Simulation summary

rev-vdW-DF2 gives the CH2CHOH/Ir(111) adsorption system (remark: this method missed its lab check on binding energies) a Gibbs adsorption energy within the harmonic approximation at 200 °C and 10 Pa of -0.13 eV, a Gibbs adsorption energy within the harmonic approximation at 300 °C and 10 Pa of 0.15 eV and a Gibbs adsorption energy within the harmonic approximation at 400 °C and 10 Pa of 0.44 eV.
r2SCAN+rVV10//rev-vdW-DF2 predicts that the CH2CHCHCH2/Rh(111) adsorption system (remark: the same calculation in rev-vdW-DF2 missed its lab check on binding energies; the slab's lower magnetic state isn't used) has a Gibbs adsorption energy within the harmonic approximation at 200 °C and 10 Pa of -1.36 eV, a Gibbs adsorption energy within the harmonic approximation at 300 °C and 10 Pa of -1.08 eV and a Gibbs adsorption energy within the harmonic approximation at 400 °C and 10 Pa of -0.81 eV.